TM gives the (0001) facet of CrAl₃ (P6₃/mmc) (9.1 Å thick layer) a density of states within about 0.2 eV of the Fermi level of 0.570 states/eV per atom, a spin polarisation near the Fermi level of 1.49 % and a largest spin moment on one atom of 2.464 μB. r2SCAN+rVV10 predicts that the (101̄1) facet of Nb₂Mo₃ (R3̄m) (11.2 Å thick layer) has a density of states within about 0.2 eV of the Fermi level of 0.769 states/eV per atom. LDA predicts that a sheet of RuI3 (R-3) (5 layers) has a density of states within about 0.2 eV of the Fermi level of 1.132 states/eV per atom. PBEsol gives the (001) facet of WRu₁₂ (Im3̄) (10.7 Å thick layer) a density of states within about 0.2 eV of the Fermi level of 1.243 states/eV per atom. LDA gives the (101̄1) facet of dititanium nitride (P3̄1m) (12.9 Å thick layer) a density of states within about 0.2 eV of the Fermi level of 0.929 states/eV per atom. LDA predicts that the (101̄0) facet of Ti₂NiAl₃ (P6₃/mmc) (4.4 Å thick layer) has a density of states within about 0.2 eV of the Fermi level of 1.119 states/eV per atom, a spin polarisation near the Fermi level of -0.91 % and a largest spin moment on one atom of 0.620 μB. HSE06 gives the (0001) facet of PtAg (P3̄m1) (9.5 Å thick layer) a density of states within about 0.2 eV of the Fermi level of 0.422 states/eV per atom. PBEsol predicts that the (100) facet of MoCo₂Ni (I4̄m2) (3.5 Å thick layer) has a density of states within about 0.2 eV of the Fermi level of 1.373 states/eV per atom, a spin polarisation near the Fermi level of -15.85 % and a largest spin moment on one atom of 1.327 μB. PBEsol gives the (11-20) surface of Co4NiCu2 (R-3m) (4.9 Å film) a density of states within about 0.2 eV of the Fermi level of 0.973 states/eV per atom, a spin polarisation near the Fermi level of -61.82 % and a largest spin moment on one atom of 1.853 μB. HSE06 gives the (001) facet of CaIn₃Bi₂ (C2/c) (13.2 Å thick layer) a density of states within about 0.2 eV of the Fermi level of 0.269 states/eV per atom. r2SCAN predicts that CuPtSb (F4̄3m) has a density of states within about 0.2 eV of the Fermi level of 0.438 states/eV per atom and a mean Fermi velocity of 9.316 10⁵ m/s. HSE06 predicts that the (112̄0) facet of ZrTiC₂ (R3̄m) (6.4 Å thick layer) has a density of states within about 0.2 eV of the Fermi level of 0.125 states/eV per atom.